{"formula": "CoNi3Si8", "sg": "Pmmm", "case": "under uniaxial strain of +1.2% in the [001] direction", "xc": "GFN1-xTB (tight binding)", "elastic strain energy [meV atom⁻¹]": 0.454, "uniaxial stress σ (positive in tension) [GPa]": 0.881}
{"formula": "ordered ZrS1.5Se0.5", "case": "sheet, +0.8% equibiaxial in-plane strain", "xc": "r²SCAN", "remark": "doubtful", "me* [m_0]": 3.31}